Simulation summary

Calculations on intermetallic ScZr4Ru5 (No. 123) with hybrid DFT (HSE06) (remark: doubtful: it includes the strain energy of another functional's geometry) yield a formation energy of -0.90 eV atom⁻¹.
Calculations on Ge4Zn2O4Br3Cl (P1) with GAM (remark: doubtful: it includes the strain energy of another functional's geometry) yield a formation energy of -0.95 eV atom⁻¹.